Computed values

CuGaTe2 (110) (I-42d)/ZnTe (110) (F-43m) stack | r2SCAN+rVV10 with HSE06 band edges (remark: this method missed its lab check) | conduction offset (film less substrate) -0.42 eV
HfGa2/ZnO (000-1) interface | r2SCAN meta-GGA | interface energy -2.50 J/m²